DFT results

According to DFT (r2SCAN), Ca4As2S (I-42d) (remark: signs depend on the cell's orientation) has a lattice-mediated part of the Pockels coefficient r63 of -0.89 pm/V and a lattice-mediated part of the Pockels coefficient r41 of -0.89 pm/V.